{"compound": "Li3Ti3Ir3SnSi2", "space_group": "No. 44", "system": "+0.75% (100) biaxial strain", "method": "DFT-PBEsol", "lowest zone-centre optic mode frequency (negative when imaginary) [cm⁻¹]": 97.56}
{"compound": "InGa6P7", "space_group": "No. 160", "method": "optPBE-vdW", "theoretical VBM–CBM gap [eV]": 1.16}
{"compound": "Kr", "space_group": "No. 223", "method": "RS-DDH", "theoretical Eg^dir [eV]": 11.74, "experiment": "Kr (solid, Fm-3m): band gap 11.7 eV"}
{"compound": "MgHgO2", "space_group": "No. 59", "method": "PET-OMAD-S (machine-learned potential)", "remark": "without LO-TO splitting", "highest phonon wavenumber at q = 0 (without LO–TO splitting) [cm⁻¹]": 571}
{"compound": "ferroelectric LiNbO3", "method": "GW (G0W0 from HSE06)", "theoretical Eg^dir [eV]": 5.645, "experiment": "smallest direct gap 3.8 eV (single crystal, optical absorption)"}
{"compound": "CdSnPAs", "space_group": "I212121", "system": "-1% biaxial strain in the (100) plane", "method": "DFT-r2SCAN", "lowest zone-centre optic mode frequency (negative when imaginary) [cm⁻¹]": 49.74}
{"compound": "TiO2", "space_group": "No. 154", "method": "DFT-HSE06", "theoretical VBM–CBM gap [eV]": 5.03, "experiment": "TiO2 (phase not stated): band gap 3.2 eV (pure)"}
{"compound": "Co4AlIn2Ge", "space_group": "No. 47", "system": "+4.5% (001) biaxial strain", "method": "GAM", "D(E) averaged from about 0.2 eV below to about 0.2 eV above EF [states/eV per atom]": 0.916, "spin polarization ratio near the Fermi energy [%]": -46.48, "largest local spin magnetic moment μ_spin [μ_B]": 0.903, "strain energy Es [meV per atom]": 45.10, "mean in-plane stress σ∥ (positive = tensile) [GPa]": 10.53}
{"compound": "NbW3", "space_group": "Immm", "system": "at 6 GPa", "method": "DFT (LDA)", "D(E) averaged from about 0.2 eV below to about 0.2 eV above EF [states/eV per atom]": 0.396, "mean Fermi velocity ⟨vF⟩ [10⁵ m/s]": 7.883}
{"compound": "KNaMgTe2", "space_group": "No. 119", "method": "HSE12", "theoretical Eg^dir [eV]": 2.884}
{"compound": "PdAg2Br6", "space_group": "P-31m", "method": "DFT-PBEsol", "stiffness matrix element C44 [GPa]": 10.28, "Voigt-Reuss-Hill Poisson ratio ν_VRH": 0.406, "vL (polycrystal) [km s⁻¹]": 3.377, "polycrystalline transverse sound velocity [km s⁻¹]": 1.344, "Debye temperature from elastic constants [K]": 155.8}
{"compound": "rhombohedral Bi", "system": "-0.8% (11-20) biaxial strain", "method": "DFT-PBEsol", "D(E) averaged from about 0.2 eV below to about 0.2 eV above EF [states/eV per atom]": 0.101, "strain energy Es [meV per atom]": 0.912, "mean in-plane stress σ∥ (positive = tensile) [GPa]": -0.568}
{"compound": "PbBiO2Br", "space_group": "No. 107", "method": "DFT-PBEsol", "remark": "without LO-TO splitting", "highest phonon wavenumber at q = 0 (without LO–TO splitting) [cm⁻¹]": 416}
{"compound": "Au3TaSe4", "space_group": "No. 215", "method": "DFT-PBEsol", "volume per atom [Å³/atom]": 27.2}
{"compound": "Pb3MgSe2Te2", "space_group": "R3m", "system": "+2% biaxial strain in the (10-10) plane", "method": "GFN1-xTB (tight binding)", "strain energy Es [meV per atom]": 5.683, "mean in-plane stress σ∥ (positive = tensile) [GPa]": 1.714}
{"compound": "MnSnN2", "space_group": "No. 122", "system": "at the lattice parameters of ZnSnN2", "method": "LAK", "net magnetization [μB per atom]": 1.25}